Calculated properties

Formula  Symmetry  System  Functional  Remark  Result
Ti2NiCN2  P3m1  -  PBE  -  E_form -0.77 eV atom⁻¹
ordered PtS0.5Se1.5  -  free-standing 2D crystal, in-plane εxx = εyy = +4.8%  r²SCAN  doubtful  electron affinity χ 4.99 eV